r²SCAN+rVV10 gives initially bare amorphous HfO2, after replacing 10.0 O per nm² by S (1.20 nm² cell) (remark: a rebuilt layer, which a real surface needn't reach; one patch of a glass that a learned potential made; the slab may be too thin) an initial-state mean Bader charge of the surface hafnium atoms that go on to bond 1 added S of 2.70 e, a mean QTAIM (Bader) atomic charge of surface Hf in the modified surface, 1 added S attached of 2.64 e, a ⟨d(Hf–O)⟩ of the intact back bonds before modification for surface Hf bonded to 1 of the added S atoms of 2.121 Å and a mean d(Hf–O) of intact back bonds, post-modification, surface Hf with 1 added S of 2.113 Å. RPBE//rev-vdW-DF2 gives the conversion of Al(CH3CH(CH2)CH3)I2(ad) to Al(CH3CH(CH2)CH3)I(ad) + I(ad) on the mixed Al/Sc termination of Al3Sc(111) (remark: this method puts whole depositions too far uphill) a reaction energy E_rxn, non-interacting separate adsorbates of -0.24 eV.